Computed values

HfSSe in C2/m, at 1.5 GPa / PET-OMat-S+D3(BJ) (machine-learned potential) / volume 22.2 Å³/atom
TiPd2NiGe2 in P-4m2 / DFT-LDA (remark: doubtful: it includes the strain energy of another functional's geometry) / energy of formation -0.36 eV/atom
LiLuO$_{2}$ in I4$_{1}$/amd, +1.5% equibiaxial strain in (110) / DFT (PBEsol) / volume 12.0 Å³/atom
Ca$_{2}$RuZnO$_{6}$ in I4/m / r2SCAN+D3(BJ)-ATM / net moment 0.20 μB/atom
melilite-type Ba$_{2}$CdGe$_{2}$O$_{7}$ / DFT (PBEsol) / mean electron mass 0.37 m_e
Y$_{3}$PS$_{2}$ in C2/c / DFT (PBEsol) / energy of formation -2.04 eV/atom
Ba$_{3}$SrMg$_{4}$ in P4/mmm, +3% strain along the [001] axis, no transverse cell relaxation / r2SCAN meta-GGA / density of states within about 0.2 eV of the Fermi level 0.859 states/eV per atom / uniaxial stress, positive in tension 0.582 GPa
C$_{12}$H$_{12}$S$_{4}$ in P2$_{1}$/c, P = 8 GPa / TASK / calculated smallest direct gap 1.194 eV
CrWN2 in Cm, -2.25% biaxial strain in the (001) plane / DFT (PBEsol) / density of states within about 0.4 eV of the Fermi level 0.487 states/eV per atom / largest spin moment on one atom 1.885 μB / mean in-plane stress, positive in tension -15.20 GPa
BaNiSe$_{2}$O$_{8}$ in R$\bar{3}$ / PBE0 (remark: doubtful: the result may have an error that comes from the set-up or the analysis) / median energy of the optical transitions 13.99 eV
Fe$_{8}$Co$_{4}$PbGe$_{3}$ in P$\bar{4}$3m / AM05 (remark: doubtful: it includes the strain energy of another functional's geometry) / energy of formation -0.04 eV/atom
NiTaF$_{6}$ in Fm$\bar{3}$m, keeping the PdTaF$_{6}$ lattice / DFT (PBEsol) / calculated band gap 0.00 eV